yttrium calcium selenide (Y2CaSe4) (I4_1/amd), Zr substitutional on Y, sublattice concentration 1/8 by PBE -> cell length a 8.477 Å, length of lattice vector c 11.92 Å, ⟨d⟩ from the doped site to its 6 NNs 2.763 Å, volumetric strain based on volume per atom -1.479 %